{"formula": "CdZn3Te4", "sg": "R3m", "case": "Ga substituting for Cd, 1 in 4", "xc": "DFT-HSE06", "remark": "doubtful: it includes the strain energy of another functional's geometry", "substitution energy [eV]": 1.24}
{"formula": "tetragonal KCs3S2", "sg": "P-4m2, No. 115", "case": "O_S center, site fraction 1/8", "xc": "r²SCAN+D4", "substitution energy [eV]": 0.65}
{"formula": "Li2O", "sg": "Fm-3m", "case": "Hf substituting for Li, 1 in 32", "xc": "DFT-PBEsol", "remark": "doubtful", "substitution energy [eV]": 5.80}
{"formula": "trigonal Sn2Ge4SeTe5", "sg": "P3m1, No. 156", "case": "Ag_Sn center (3-fold site), site fraction 1/6", "xc": "PET-OMAD-S (machine-learned potential)", "substitution energy [eV]": 0.59}